r2SCAN predicts that Ba₆SnGe₂ [Immm] has a mean atoms-in-molecules (AIM) charge on Ba of 0.99 e, a mean atoms-in-molecules (AIM) charge on Sn of -2.22 e and a mean atoms-in-molecules (AIM) charge on Ge of -1.65 e.

r2SCAN gives CeTiGe [P4/nmm] a mean atoms-in-molecules (AIM) charge on Ce of 1.12 e, a mean atoms-in-molecules (AIM) charge on Ti of 0.89 e and a mean atoms-in-molecules (AIM) charge on Ge of -2.01 e.

r2SCAN gives RhSnIrO₆ [P4₂nm] a mean atoms-in-molecules (AIM) charge on Rh of 1.59 e, a mean atoms-in-molecules (AIM) charge on Sn of 2.60 e, a mean atoms-in-molecules (AIM) charge on Ir of 1.99 e and a mean atoms-in-molecules (AIM) charge on O of -1.03 e.

r²SCAN+U predicts that MnGa₂MoO₆ [C2/c] has a mean atoms-in-molecules (AIM) charge on Mn of 1.55 e, a mean atoms-in-molecules (AIM) charge on Ga of 1.94 e, a mean atoms-in-molecules (AIM) charge on Mo of 2.40 e and a mean atoms-in-molecules (AIM) charge on O of -1.30 e.

r2SCAN gives Tl₂Ti₄O₉ [C2/m] a mean atoms-in-molecules (AIM) charge on Tl of 0.79 e, a mean atoms-in-molecules (AIM) charge on Ti of 2.30 e and a mean atoms-in-molecules (AIM) charge on O of -1.20 e.

r²SCAN+rVV10 gives C6H4F3N [P212121] a mean atoms-in-molecules (AIM) charge on C of 0.36 e, a mean atoms-in-molecules (AIM) charge on H of 0.29 e, a mean atoms-in-molecules (AIM) charge on N of -1.23 e and a mean atoms-in-molecules (AIM) charge on F of -0.69 e.

r2SCAN predicts that CsRb₃Mg₂Sn₂ [Pm] has a mean atoms-in-molecules (AIM) charge on Cs of 0.64 e, a mean atoms-in-molecules (AIM) charge on Rb of 0.70 e, a mean atoms-in-molecules (AIM) charge on Mg of 1.05 e and a mean atoms-in-molecules (AIM) charge on Sn of -2.43 e.

r²SCAN+rVV10 predicts that HfW₂O₈ [P-3m1] has a mean atoms-in-molecules (AIM) charge on Hf of 2.84 e, a mean atoms-in-molecules (AIM) charge on W of 3.00 e and a mean atoms-in-molecules (AIM) charge on O of -1.10 e.

r2SCAN predicts that Rb₂La₂IrO₇ [R-3c] has a mean atoms-in-molecules (AIM) charge on Rb of 0.84 e, a mean atoms-in-molecules (AIM) charge on La of 2.14 e, a mean atoms-in-molecules (AIM) charge on Ir of 2.22 e and a mean atoms-in-molecules (AIM) charge on O of -1.17 e.

r2SCAN predicts that Zr₄AgIn₅ [P4/mmm] has a mean atoms-in-molecules (AIM) charge on Zr of 0.87 e, a mean atoms-in-molecules (AIM) charge on Ag of -0.31 e and a mean atoms-in-molecules (AIM) charge on In of -0.64 e.

r2SCAN gives CsIO₃ [Pmn2₁] a mean atoms-in-molecules (AIM) charge on Cs of 0.89 e, a mean atoms-in-molecules (AIM) charge on I of 2.63 e and a mean atoms-in-molecules (AIM) charge on O of -1.17 e.

r²SCAN+rVV10 predicts that C₈H₁₆Br₂S₂Se [C2/c] has a mean atoms-in-molecules (AIM) charge on C of -0.05 e, a mean atoms-in-molecules (AIM) charge on H of 0.05 e, a mean atoms-in-molecules (AIM) charge on Se of 0.33 e, a mean atoms-in-molecules (AIM) charge on S of 0.07 e and a mean atoms-in-molecules (AIM) charge on Br of -0.45 e.

r2SCAN predicts that U2OsAl3 [P63/mmc] has a mean atoms-in-molecules (AIM) charge on U of 0.95 e, a mean atoms-in-molecules (AIM) charge on Os of -3.78 e and a mean atoms-in-molecules (AIM) charge on Al of 0.63 e.

r2SCAN gives ordered MgGa₃.₇₅Al₀.₂₅ [P4/mmm] a mean atoms-in-molecules (AIM) charge on Mg of 1.58 e, a mean atoms-in-molecules (AIM) charge on Ga of -0.47 e and a mean atoms-in-molecules (AIM) charge on Al of 0.70 e.

r2SCAN predicts that Sc2Mg3Pt4 [C2/m] has a mean atoms-in-molecules (AIM) charge on Sc of 1.64 e, a mean atoms-in-molecules (AIM) charge on Mg of 1.57 e and a mean atoms-in-molecules (AIM) charge on Pt of -1.99 e.

r2SCAN gives CaHfIrO₆ [P-31c] a mean atoms-in-molecules (AIM) charge on Ca of 1.67 e, a mean atoms-in-molecules (AIM) charge on Hf of 2.70 e, a mean atoms-in-molecules (AIM) charge on Ir of 2.28 e and a mean atoms-in-molecules (AIM) charge on O of -1.11 e.